DFT results

| Compound | Symmetry | Theory | Result |
|---|---|---|---|
| rhombohedral La3MgCo8 | R3m, no. 160 | r2SCAN meta-GGA | minimum Co–Co interatomic distance 2.35 angstrom; distance between the nearest magnesium and cobalt atoms 2.92 angstrom; distance between the nearest lanthanum and cobalt atoms 2.97 angstrom |
| monoclinic Na4U3TiN8 | C2, no. 5 | r2SCAN meta-GGA | distance between the nearest titanium and nitrogen atoms 2.03 angstrom; distance between the nearest uranium and nitrogen atoms 2.16 angstrom; distance between the nearest sodium and nitrogen atoms 2.58 angstrom |
| rhombohedral Sr3CaCoO6 | R-3c, no. 167 | r²SCAN+U | distance between the nearest cobalt and oxygen atoms 1.94 angstrom; distance between the nearest calcium and oxygen atoms 2.30 angstrom; distance between the nearest strontium and oxygen atoms 2.56 angstrom |
| tetragonal Ti2CrPt9 | P4/mmm, no. 123 | r2SCAN meta-GGA | distance between the nearest titanium and platinum atoms 2.70 angstrom; minimum Pt–Pt interatomic distance 2.75 angstrom; distance between the nearest chromium and platinum atoms 2.77 angstrom |
| monoclinic La8CoRhPt2 | P2/m, no. 10 | r2SCAN meta-GGA | distance between the nearest lanthanum and cobalt atoms 2.74 angstrom; distance between the nearest lanthanum and rhodium atoms 2.86 angstrom; distance between the nearest lanthanum and platinum atoms 2.87 angstrom |
| tetragonal Ca3La | P4/nmm, no. 129 | r2SCAN meta-GGA | minimum La–La interatomic distance 3.71 angstrom; minimum Ca–Ca interatomic distance 3.87 angstrom |
| triclinic CsPb2InBr8 | P-1, no. 2 | r²SCAN+rVV10 | distance between the nearest indium and bromine atoms 2.67 angstrom; distance between the nearest lead and bromine atoms 2.87 angstrom; distance between the nearest cesium and bromine atoms 3.59 angstrom |
| orthorhombic Ca3Au7Ge4 | Imm2, no. 44 | r2SCAN meta-GGA | distance between the nearest gold and germanium atoms 2.53 angstrom; minimum Ge–Ge interatomic distance 2.60 angstrom; minimum Au–Au interatomic distance 2.81 angstrom; distance between the nearest calcium and gold atoms 3.05 angstrom |
| Ga27As25N2 | P1 | r2SCAN meta-GGA | distance between the nearest gallium and nitrogen atoms 2.02 angstrom; distance between the nearest gallium and arsenic atoms 2.40 angstrom |
| orthorhombic BaYSn3 | Cmcm, no. 63 | r2SCAN meta-GGA | minimum Sn–Sn interatomic distance 2.81 angstrom; distance between the nearest yttrium and tin atoms 3.09 angstrom; distance between the nearest barium and tin atoms 3.63 angstrom |
| orthorhombic Zr2ZnP | Amm2, no. 38 | r2SCAN meta-GGA | distance between the nearest zinc and phosphorus atoms 2.44 angstrom; distance between the nearest zirconium and phosphorus atoms 2.74 angstrom; distance between the nearest zirconium and zinc atoms 2.74 angstrom |
| tetragonal RaAtF | P4/nmm, no. 129 | r²SCAN+rVV10 | distance between the nearest radium and fluorine atoms 2.77 angstrom; distance between the nearest astatine and fluorine atoms 3.74 angstrom |
| Fr2UTe3O12 | R-3m | r2SCAN meta-GGA | distance between the nearest tellurium and oxygen atoms 1.94 angstrom; distance between the nearest uranium and oxygen atoms 2.15 angstrom; distance between the nearest francium and oxygen atoms 3.27 angstrom |
| Zr2Te3 | R-3c | r²SCAN+rVV10 | distance between the nearest zirconium and tellurium atoms 2.90 angstrom |
| orthorhombic YSc4Zr | Amm2, no. 38 | r2SCAN meta-GGA | minimum Sc–Sc interatomic distance 3.21 angstrom; distance between the nearest scandium and zirconium atoms 3.23 angstrom; distance between the nearest yttrium and scandium atoms 3.32 angstrom |
| LaYCu2Si2 | P-3m1 | r2SCAN meta-GGA | distance between the nearest copper and silicon atoms 2.40 angstrom; distance between the nearest yttrium and copper atoms 3.02 angstrom; distance between the nearest lanthanum and silicon atoms 3.20 angstrom |
| orthorhombic YMg14Cu | Amm2, no. 38 | r2SCAN meta-GGA | distance between the nearest magnesium and copper atoms 2.79 angstrom; minimum Mg–Mg interatomic distance 2.95 angstrom; distance between the nearest yttrium and copper atoms 3.13 angstrom |
| tetragonal NaCd2AlO4 | I-42m, no. 121 | r2SCAN meta-GGA | distance between the nearest aluminum and oxygen atoms 1.77 angstrom; distance between the nearest cadmium and oxygen atoms 2.19 angstrom; distance between the nearest sodium and oxygen atoms 2.34 angstrom |
| monoclinic MnPdRhSe4 | Cm, no. 8 | r2SCAN meta-GGA | distance between the nearest rhodium and selenium atoms 2.48 angstrom; distance between the nearest palladium and selenium atoms 2.52 angstrom; distance between the nearest manganese and selenium atoms 2.58 angstrom |
| orthorhombic ScTiPd4 | Cmcm, no. 63 | r2SCAN meta-GGA | distance between the nearest titanium and palladium atoms 2.61 angstrom; distance between the nearest scandium and palladium atoms 2.72 angstrom; minimum Pd–Pd interatomic distance 2.73 angstrom |
| SrY2PtO6 | P21/c | r2SCAN meta-GGA | distance between the nearest platinum and oxygen atoms 2.00 angstrom; distance between the nearest yttrium and oxygen atoms 2.22 angstrom; distance between the nearest strontium and oxygen atoms 2.31 angstrom |
| tetragonal La5Cu2Ge | I4/mcm, no. 140 | r2SCAN meta-GGA | minimum Cu–Cu interatomic distance 2.83 angstrom; distance between the nearest lanthanum and copper atoms 3.04 angstrom; distance between the nearest lanthanum and germanium atoms 3.26 angstrom |
| WMnIr6 | P-6m2 | r2SCAN meta-GGA | distance between the nearest manganese and iridium atoms 2.69 angstrom; minimum Ir–Ir interatomic distance 2.70 angstrom; distance between the nearest tungsten and iridium atoms 2.70 angstrom |
| tetragonal Ca2Ni3AlSi4 | P-4m2, no. 115 | r2SCAN meta-GGA | distance between the nearest nickel and silicon atoms 2.31 angstrom; distance between the nearest aluminum and silicon atoms 2.47 angstrom; distance between the nearest calcium and silicon atoms 3.01 angstrom |
| orthorhombic Mg2Pt5Ge | Pbam, no. 55 | r2SCAN meta-GGA | distance between the nearest platinum and germanium atoms 2.57 angstrom; distance between the nearest magnesium and platinum atoms 2.70 angstrom |
| orthorhombic SrYAl3O7 | Cmm2, no. 35 | r2SCAN meta-GGA | distance between the nearest aluminum and oxygen atoms 1.72 angstrom; distance between the nearest yttrium and oxygen atoms 2.24 angstrom; distance between the nearest strontium and oxygen atoms 2.52 angstrom |
| tetragonal Zr4Zn3 | I4/mmm, no. 139 | r2SCAN meta-GGA | minimum Zn–Zn interatomic distance 2.62 angstrom; distance between the nearest zirconium and zinc atoms 2.93 angstrom |
| monoclinic Pb2InBr5 | P21/c, no. 14 | r²SCAN+rVV10 | distance between the nearest lead and bromine atoms 2.99 angstrom; distance between the nearest indium and bromine atoms 3.21 angstrom |
| Ti2Co2In | P4/mbm | r2SCAN meta-GGA | distance between the nearest titanium and cobalt atoms 2.54 angstrom; distance between the nearest cobalt and indium atoms 2.75 angstrom |
| Ti2Pd3Pt3 | P63/mmc | r2SCAN meta-GGA | distance between the nearest palladium and platinum atoms 2.76 angstrom; minimum Pt–Pt interatomic distance 2.76 angstrom; distance between the nearest titanium and palladium atoms 2.76 angstrom |
| C11H16BrN | P21 | r²SCAN+rVV10 | distance between the nearest hydrogen and nitrogen atoms 1.05 angstrom; distance between the nearest carbon and hydrogen atoms 1.08 angstrom; minimum C–C interatomic distance 1.39 angstrom; distance between the nearest hydrogen and bromine atoms 2.20 angstrom |
| monoclinic Ba3Pt4In7 | C2/m, no. 12 | r2SCAN meta-GGA | distance between the nearest platinum and indium atoms 2.75 angstrom; distance between the nearest barium and platinum atoms 3.23 angstrom |